DFT (r2SCAN) predicts that the (101) surface of RhPt5Pd4 [P4/mmm] (10.9 Å film) has a density of states within about 0.2 eV of the Fermi level of 1.758 states/eV per atom.
DFT (r2SCAN) predicts that the (001) surface of Fe6Pt5Ni [Immm] (11.2 Å film) has a density of states within about 0.2 eV of the Fermi level of 0.742 states/eV per atom, a spin polarisation near the Fermi level of -68.34 % and a largest spin moment on one atom of 3.423 μB.
r²SCAN+rVV10 gives MnFe2Ni3 [C2/m] a density of states within about 0.2 eV of the Fermi level of 0.896 states/eV per atom, a spin polarisation near the Fermi level of -67.65 % and a largest spin moment on one atom of 3.616 μB.
DFT-LDA predicts that Zr4TiIn3 [I4/mmm] has a density of states within about 0.2 eV of the Fermi level of 0.982 states/eV per atom.
DFT (r2SCAN) predicts that the (001) surface of NiPt [I41/amd] (9.5 Å film) has a density of states within about 0.2 eV of the Fermi level of 1.077 states/eV per atom, a spin polarisation near the Fermi level of -76.35 % and a largest spin moment on one atom of 1.032 μB.
DFT (PBEsol) gives the (10-10) surface of MgCu3Ga2 [P63/mmc] (3.6 Å film) (remark: doubtful) a density of states within about 0.2 eV of the Fermi level of 0.417 states/eV per atom.
DFT-LDA gives a sheet of PtTeSe4 [C2/m] (3 layers) a density of states within about 0.2 eV of the Fermi level of 0.223 states/eV per atom.
N12 gives a (11-20) surface slab of LaTaSi3 (about 9 Å thick (on the ordered crystal's own axes)) a density of states within about 0.2 eV of the Fermi level of 0.747 states/eV per atom.
hybrid DFT (HSE06) gives Nb8Co [I4/mmm] a density of states within about 0.2 eV of the Fermi level of 0.698 states/eV per atom.
DFT (r2SCAN) predicts that Co2PtNiAl2 [P4mm] has a density of states within about 0.2 eV of the Fermi level of 0.527 states/eV per atom, a spin polarisation near the Fermi level of -18.34 % and a largest spin moment on one atom of 1.657 μB.
PBEsol+D3(BJ)+SOC gives Ba2Ag [P-3m1] a density of states within about 0.2 eV of the Fermi level of 1.031 states/eV per atom.
TM gives the (100) surface of AuAg2In [I4/mmm] (8.2 Å film) (remark: doubtful) a density of states within about 0.2 eV of the Fermi level of 0.391 states/eV per atom.
DFT (PBEsol) predicts that the (001) surface of CaMgIn [Pnma] (8.7 Å film) has a density of states within about 0.2 eV of the Fermi level of 0.876 states/eV per atom.
DFT (PBEsol) gives the (001) surface of WVO4 [P-421m] (11.1 Å film) (remark: doubtful: the cell isn't fully relaxed) a density of states within about 0.2 eV of the Fermi level of 0.430 states/eV per atom, a spin polarisation near the Fermi level of 11.87 % and a largest spin moment on one atom of 1.420 μB.
r²SCAN+D3(BJ)-ATM gives the (101) surface of Mg3Au2In [P4/mmm] (12.5 Å film) a density of states within about 0.2 eV of the Fermi level of 0.321 states/eV per atom.
DFT (PBEsol) gives the (0001) surface of Pt7Pd2 [P-31m] (13.5 Å film) a density of states within about 0.2 eV of the Fermi level of 2.073 states/eV per atom.